DFT results

Calculations on Cl2/Si(100)-(2×1)-F (one F bonded to each dimer atom) (coverage 0.85 per nm², reacted: split into 2 × Cl (on Si), 1 Cl-Cl bond opened) with r2SCAN+rVV10 (remark: not checked against measurements; other products may be lower) yield a reaction energy for chemisorption from the gas, with reaction at the surface (negative = exothermic) of -3.91 eV.
Calculations on HfCp2Cl2 adsorbed on bare RuO2(110) (coverage 0.85 per nm², reacted: split into HfC10H10Cl (on O and Ru) and Cl (on Ru), 2 Hf-C and 1 Hf-Cl bonds opened) with vdW-DF2 (remark: the same calculation in r2SCAN+rVV10 missed its lab check; other products may be lower) yield a reaction energy for chemisorption from the gas, with reaction at the surface (negative = exothermic) of -2.17 eV.
With r2SCAN+rVV10, we obtain for the SiBr4/NiAl(110) adsorption system with a bare substrate (coverage 1.08 per nm², reacted: split into SiBr3 (on Al and Ni) and Br (on Al and Ni), 1 Br-Si bond opened) (remark: this method missed its lab check; other products may be lower) a reaction energy for chemisorption from the gas, with reaction at the surface (negative = exothermic) of -2.12 eV.
With HSE06-D3//r2SCAN+rVV10, we obtain for NH3 on rutile-phase SnO2(110) bearing 4.7 singly coordinated OH and 4.7 bridging OH per nm² (coverage 0.78 per nm², reacted: NH4 (with H from the surface, unbound)) (remark: not checked against measurements; depends on the slab's thickness; other products may be lower) a reaction energy for chemisorption from the gas, with reaction at the surface (negative = exothermic) of -0.67 eV.
With r2SCAN+rVV10, we obtain for CO2 adsorbed on amorphous SiO2 with 4.1 OH per nm² (coverage 0.69 per nm², reacted: its C on 1 O, 1 of its O on 1 Si, inserted into a surface bond, and in the surface 1 Si-O bond opened) (remark: this method missed its lab check; one small patch, and a learned potential made the glass; the surface is metastable, as it has a lower form; other products may be lower) a reaction energy for chemisorption from the gas, with reaction at the surface (negative = exothermic) of -0.48 eV.
With r2SCAN+rVV10, we obtain for the F2/β-Ga2O3(010) adsorption system, bare surface (coverage 0.73 per nm², reacted: split into 2 × F (on Ga), 1 F-F bond opened) (remark: not checked against measurements; the program warned about an electronic state; the gap nearly closes, so it's sensitive to the cell and method; the surface is metastable, as it has a lower form) a reaction energy for chemisorption from the gas, with reaction at the surface (negative = exothermic) of -6.08 eV.
With r2SCAN+rVV10, we obtain for F2 adsorbed on bare Cu(111) (coverage 1.14 per nm², reacted: split into 2 × F (on Cu), 1 F-F bond opened) (remark: this method missed its lab check) a reaction energy for chemisorption from the gas, with reaction at the surface (negative = exothermic) of -6.37 eV.
With r2SCAN+rVV10, we obtain for SiBr4 on hydroxylated monoclinic HfO2(-111) with 2.3 terminal and 2.3 bridging OH per nm² (coverage 0.76 per nm², reacted: split into SiBr3 (on Hf and O) and Br (on Hf), 1 Br-Si bond opened) (remark: not checked against measurements; other products may be lower) a reaction energy for chemisorption from the gas, with reaction at the surface (negative = exothermic) of -2.81 eV.
With r2SCAN+rVV10, we obtain for Hf(NEt2)4 adsorbed on Ru(0001), with a full layer of H in fcc hollows (coverage 0.63 per nm², reacted: HfC16H41N4 (with H from the surface, unbound)) (remark: not checked against measurements; other products may be lower) a reaction energy for chemisorption from the gas, with reaction at the surface (negative = exothermic) of -1.67 eV.
With rev-vdW-DF2//r2SCAN+rVV10, we obtain for CF2 on bare C-type (bixbyite) Y2O3(111) (coverage 0.52 per nm², reacted: split into CO (with O from the surface, on Y) and 2 × F (on Y), 2 C-F bonds opened) (remark: not checked against measurements; other products may be lower) a reaction energy for chemisorption from the gas, with reaction at the surface (negative = exothermic) of -5.56 eV.
Calculations on AlMe3 adsorbed on fluorinated anatase TiO2(101), with 5.2 terminal F and 5.2 bridging F per nm² (coverage 0.86 per nm², reacted: split into AlCH3 (on F) and C2H6 (unbound), 2 Al-C bonds opened and 1 C-C bond formed) with r2SCAN+rVV10 (remark: not checked against measurements; electrons probably enter the slab's conduction band, so it's sensitive to the cell and method; counts from the monomer, though the vapour can be largely dimers; other products may be lower) yield a reaction energy for chemisorption from the gas, with reaction at the surface (negative = exothermic) of -3.85 eV.
Calculations on BuSH adsorbed on bare W(110) (coverage 0.88 per nm², reacted: split into C4H9S (on W) and H (on W), 1 S-H bond opened) with vdW-DF2 (remark: the same calculation in r2SCAN+rVV10 missed its lab check; other products may be lower) yield a reaction energy for chemisorption from the gas, with reaction at the surface (negative = exothermic) of -2.49 eV.
With r2SCAN+rVV10, we obtain for the PH3/β-Si3N4(0001) adsorption system, bare surface (coverage 0.67 per nm², reacted: split into PH2 (on Si) and H (on N), 1 P-H bond opened) (remark: not checked against measurements; the surface is metastable, as it has a lower form; other products may be lower) a reaction energy for chemisorption from the gas, with reaction at the surface (negative = exothermic) of -2.17 eV.
Calculations on InMe3 adsorbed on Ir(111), with a quarter layer of O in fcc hollows (2×2) (coverage 0.98 per nm², reacted: split into InCH3 (on Ir) and 2 × CH3 (on Ir), 2 In-C bonds opened) with vdW-DF2 (remark: not checked against measurements; other products may be lower) yield a reaction energy for chemisorption from the gas, with reaction at the surface (negative = exothermic) of -2.45 eV.
With rev-vdW-DF2, we obtain for tBuCOOH adsorbed on bare TiN(100) (coverage 0.86 per nm², reacted: split into C5H9O2 (on Ti) and H (on Ti), 1 O-H bond opened) (remark: the same calculation in r2SCAN+rVV10 missed its lab check; other products may be lower) a reaction energy for chemisorption from the gas, with reaction at the surface (negative = exothermic) of -2.10 eV.
Calculations on SiH2(NHtBu)2 adsorbed on bare C54-TiSi2(001) (coverage 0.64 per nm², reacted: split into SiC8H21N2 (on Si and Ti) and H (on Si), 1 Si-H bond opened) with optB88-vdW (remark: not checked against measurements; the product may have another structure in this method; the thin slab distorts; the surface is metastable, as it has a lower form; other products may be lower) yield a reaction energy for chemisorption from the gas, with reaction at the surface (negative = exothermic) of -2.35 eV.
Calculations on Mo(C6H6)2 adsorbate on the clean (110) surface of molybdenum (coverage 0.89 per nm², reacted: split into MoC12H11 (on Mo) and H (on Mo), 3 Mo-C and 2 C-H bonds opened and 1 Mo-H bond formed) with vdW-DF2 (remark: the same calculation in r2SCAN+rVV10 missed its lab check; other products may be lower) yield a reaction energy for chemisorption from the gas, with reaction at the surface (negative = exothermic) of -2.08 eV.
With HSE06-D3//r2SCAN+rVV10, we obtain for AlCl3 adsorbed on bare monoclinic ZrO2(001) (coverage 0.93 per nm², reacted: split into AlCl2 (on O and Zr) and Cl (on Zr), 1 Al-Cl bond opened) (remark: not checked against measurements; counts from the monomer, though the vapour can be largely dimers; the surface is metastable, as it has a lower form; other products may be lower) a reaction energy for chemisorption from the gas, with reaction at the surface (negative = exothermic) of -5.35 eV.
With ωB97M-V//r2SCAN+rVV10, we obtain for ZnEt2 adsorbed on Ge(100)-(2×1), with one OH and one H on each dimer, and every OH on the same side of the row (coverage 0.78 per nm², reacted: split into ZnC2H6O (with OH from the surface, on O) and C2H5 (on Ge), 1 Zn-C bond opened) (remark: not checked against measurements; other products may be lower) a reaction energy for chemisorption from the gas, with reaction at the surface (negative = exothermic) of -1.61 eV.
With RPBE-D3//r2SCAN+rVV10, we obtain for O3 adsorbed on bare GaN(10-10) (coverage 1.01 per nm², reacted: split into O2 (on Ga) and O (on N), 1 O-O bond opened) (remark: not checked against measurements; other products may be lower) a reaction energy for chemisorption from the gas, with reaction at the surface (negative = exothermic) of -2.60 eV.
With r2SCAN+rVV10, we obtain for acetylacetone (enol) adsorbed on hydroxylated wurtzite ZnO(0001), with 5.6 bridging OH per nm² (coverage 0.92 per nm², reacted: split into C5H7O2 (on Zn) and H (on O), 1 O-H bond opened) (remark: not checked against measurements; the slab has an unscreened polarization field; other products may be lower) a reaction energy for chemisorption from the gas, with reaction at the surface (negative = exothermic) of -2.19 eV.
Calculations on O2 adsorbed on 4H-SiC(0001), with one H on each top Si atom (coverage 1.02 per nm², reacted: split into 2 × OH (with H from the surface, on Si), 1 O-O bond opened) with r2SCAN+rVV10 (remark: not checked against measurements; other products may be lower) yield a reaction energy for chemisorption from the gas, with reaction at the surface (negative = exothermic) of -7.04 eV.
Calculations on Ru(EtCp)2 adsorbed on bare θ-TaN(0001), ending in Ta (coverage 1.12 per nm², reacted: split into RuC14H17 (on Ta) and H (on Ta), 1 Ru-C, 1 C-C and 1 C-H bonds opened and 1 Ru-C bond formed) with vdW-DF2 (remark: the same calculation in r2SCAN+rVV10 missed its lab check; the surface is metastable, as it has a lower form; other products may be lower) yield a reaction energy for chemisorption from the gas, with reaction at the surface (negative = exothermic) of -2.43 eV.
With rev-vdW-DF2//r2SCAN+rVV10, we obtain for H2O/a-Al2O3, clean amorphous surface (coverage 0.90 per nm², reacted: split into OH (on Al) and H (on O), 1 O-H bond opened) (remark: not checked against measurements; one small patch, and a learned potential made the glass; other products may be lower) a reaction energy for chemisorption from the gas, with reaction at the surface (negative = exothermic) of -2.01 eV.
Calculations on GaMe3 adsorbed on amorphous InGaZnO4 with 6.9 OH per nm² (coverage 0.86 per nm², reacted: split into GaC2H6 (on O) and CH3 (on Ga), 1 Ga-C bond opened) with rev-vdW-DF2//r2SCAN+rVV10 (remark: not checked against measurements; one small patch, and a learned potential made the glass; the surface is metastable, as it has a lower form; other products may be lower) yield a reaction energy for chemisorption from the gas, with reaction at the surface (negative = exothermic) of -1.84 eV.
Calculations on the H2O2/InP(110) adsorption system with a bare substrate (coverage 0.68 per nm², reacted: split into O (on P) and OH2 (on In), 1 O-O and 1 O-H bonds opened and 1 O-H bond formed) with r2SCAN+rVV10 (remark: this method missed its lab check; other products may be lower) yield a reaction energy for chemisorption from the gas, with reaction at the surface (negative = exothermic) of -4.28 eV.